First-principles data

r2SCAN+U predicts that tetragonal Sr2TaVO6 (strontium tantalum vanadium oxide) in I4/m, #87 has an E_f of -3.25 eV per atom.

DFT-r2SCAN predicts that tetragonal K2Cu2HfTe4 (potassium copper hafnium telluride) in P4_2/mcm, #132 has an E_f of -0.85 eV per atom.

DFT-r2SCAN gives tetragonal KIr2Ge2 (potassium iridium germanide) in I4/mmm, #139 an E_f of -0.35 eV per atom.

DFT-r2SCAN gives Ba4Zn3Si20 in Pm-3n an E_f of -0.26 eV per atom.

r2SCAN+rVV10 predicts that monoclinic GdCu8Cd3GaGe3Te4Se12 in Pm, #6 has an E_f of -0.45 eV per atom.

In the lab, MgTe (phase not stated) shows a formation enthalpy of -50 kcal/mol, or -1.08 eV/atom (298 K). r2SCAN+rVV10 predicts that trigonal MgTe (magnesium telluride) in P-3m1, #164 has an E_f of -0.96 eV per atom.

r2SCAN+U predicts that Ca6CoFe(SeO3)8 in I-4 has an E_f of -1.89 eV per atom.

DFT-r2SCAN gives cubic Ta-Re-Ga compound TaRe24Ga4 in I-43m, #217 an E_f of -0.02 eV per atom.

r2SCAN+rVV10 predicts that tetragonal MgIn2GeSb4 in I-42m, #121 has an E_f of -0.15 eV per atom.

DFT-r2SCAN predicts that hexagonal AlTi6O3 (aluminum titanium oxide) in P6_3/mmc, #194 has an E_f of -1.83 eV per atom.

DFT-r2SCAN gives monoclinic Ba10Tb20O39(O2) in Pm, #6 an E_f of -3.51 eV per atom.

DFT-r2SCAN gives rhombohedral Y3Hf3TiN8 (yttrium hafnium titanium nitride) in R-3m, #166 an E_f of -1.87 eV per atom.

DFT-HSE06 predicts that Al2Ge3O9 in P2/m has an E_f of -2.21 eV per atom.

DFT-r2SCAN gives monoclinic K2CuHgInS4 in C2/c, #15 an E_f of -0.84 eV per atom.

DFT-HSE06 predicts that monoclinic InAlS2 (indium aluminum sulfide) in C2/c, #15 has an E_f of -0.90 eV per atom.

r2SCAN+rVV10 gives trigonal Cd17Te2 (cadmium telluride) in P321, #150 an E_f of -0.04 eV per atom.

DFT-r2SCAN gives orthorhombic NbO(PO4) in Pca2_1, #29 an E_f of -2.69 eV per atom.

DFT-r2SCAN predicts that hexagonal Th7Co4Si9 (thorium cobalt silicide) in P-6, #174 has an E_f of -0.72 eV per atom.

DFT-r2SCAN gives double perovskite LiLa2NbO6 an E_f of -3.32 eV per atom.

In experiments on As2O3 (claudetite (monoclinic), P21/c), the formation enthalpy is -654.8 kJ/mol, or -1.357 eV/atom. r2SCAN+rVV10 predicts that orthorhombic As4O6 in Cmcm, #63 has an E_f of -1.27 eV per atom.

r2SCAN+U gives Li3Ni2TiO6 in C2 an E_f of -2.12 eV per atom.

DFT-r2SCAN predicts that Ca2Ir2O7 in Fd-3m has an E_f of -1.79 eV per atom.

DFT-r2SCAN predicts that tetragonal InGaN2 (indium gallium nitride) in I-42d, #122 has an E_f of -0.34 eV per atom.

DFT-r2SCAN gives BaSr4Si2Se4 in P21/m an E_f of -1.81 eV per atom.